| formula | case | functional | remark | energy of the segregated solute minus that of the solute on a substitutional site in bulk Mo [eV] |
|---|---|---|---|---|
| bcc Mo Σ3 (111)[1-10] symmetric tilt grain boundary containing P solute | most favorable interstitial site, 1 solute per 0.69 nm² of boundary | r²SCAN | this method missed its lab check | -1.83 |